Calculations on F on N's site next to Mn on Ga's site in wurtzite GaN in P63mc (charge -1, spin 5/2, about C1 symmetry, nucleus: Ga with 3 N at 1.96 to 2.03 Å and 1 F at 2.13 Å, 3.17 Å from the atom with the most spin) with DD-PBE0 on HSE06 geometries (remark: the isotropic part lacks core polarization) yield a ⁶⁹Ga isotropic hyperfine coupling of 30.1 MHz and a ⁶⁹Ga anisotropic hyperfine parameter b (A∥ = a + 2b) of 1.28 MHz.

Calculations on Ge on Ga's site next to Zn on Ga's site in beta-Ga2O3 in C2/m (charge +1, spin 1/2, on the Ga site with 4 O at a mean 1.84 Å and the Ga site with 4 O at a mean 1.84 Å, about C1 symmetry, nucleus: Ga with 4 O at 1.83 to 1.87 Å, 3.27 Å from the atom with the most spin) with r2SCAN on HSE06 geometries (remark: the isotropic part lacks core polarization; in a test radical the isotropic part was over 25% off the all-electron value) yield a ⁶⁹Ga isotropic hyperfine coupling of -33.7 MHz and a ⁶⁹Ga anisotropic hyperfine parameter b (A∥ = a + 2b) of 0.70 MHz.